DFT results

Sr2MnTeO6 (P21/c) was studied in HSE, where its largest atomic moment equals 4.22 μB, its magnetisation equals 0.00 T and its lead of parallel spins over the best other order equals -20 meV per magnetic atom.

Within r²SCAN, rhombohedral CaAl₂As₂O₇ (0001) (R32, no. 155) (remark: may be polar) is found to have a surface energy of 2.07 J/m2.

Within HSE, tetragonal Ba₂CuGe₂O₇ (P4̄2₁m, no. 113) is found to have a theoretical least direct gap of 3.93 eV, a density of 5.02 g/cm³ and an energy above competing phases of 13 meV/atom.

Within r²SCAN, orthorhombic Sr₂NiSi (Cmcm, no. 63) is found to have a magnetic moment of 0.00 μB/atom.

Within GW (G0W0@r2SCAN), trigonal Li₃LaSb₂ (P3̄m1, no. 164) (start: r²SCAN) is found to have a theoretical band gap of 0.40 eV.

trigonal Rb₁₆K₇AgRh₈Cl₄₈ (P3̄m1, no. 164) was studied in HSEsol, where its magnetic moment equals 0.00 μB/atom.

epsilon-NbN (101̄0) (P6₃/mmc, no. 194) was studied in r²SCAN, where its surface energy equals 1.61 J/m2.

tetragonal Mg₂CoIr₅B₂ (P4/mbm, no. 127) was studied in r²SCAN, where its magnetic moment equals 0.00 μB/atom.

B20 RuGe (P2₁3, no. 198) was studied in a search for surface states (r2SCAN) (remark: may differ on a face or cut of like energy), where its theoretical part of the gap that surface states fill equals 0.18 eV.

Within r²SCAN, the (010) surface of K2Cd(SeO4)2·2H2O (P-1) is found to have an ionization potential of 7.27 eV.

Within r²SCAN, orthorhombic Y₄SbTe₃ (Cmmm, no. 65) is found to have a density of 6.05 g/cm³, an energy above competing phases of 10 meV/atom, a cohesive energy of 4.75 eV/atom and a states at Fermi level of 0.51 per eV per atom.

Within r2SCAN+rVV10, cubic SbN (P2₁3, no. 198) is found to have a formation energy of 0.30 eV/atom.